DFT results

rhombohedral ordered Sc$_{0.5}$In$_{0.5}$N in R-3m, (0001)-plane biaxial strain: -1% by r²SCAN -> strain-induced change in total energy 3.511 meV/atom, direction-averaged in-plane stress σ$_{ip}$ (positive for tension) -4.774 GPa
cubic EuTiO$_{3}$ (europium titanate) in Pm-3m, (110)-plane biaxial strain: -1.2% by PBEsol -> ρ$_{calc}$ 7.157 g cm⁻³, ⟨d$_{NN}$⟩ 2.083 angstrom, min. Ti–1NN distance 1.916 angstrom, maximum first-shell bond length around titanium 1.937 angstrom, ε$_{zz}$ (z normal to the (110) plane) 0.935 %; vs experiment: unstrained EuTiO3 (perovskite type, Pm-3m): density 6.952 g/cm³ (X-ray cell volume)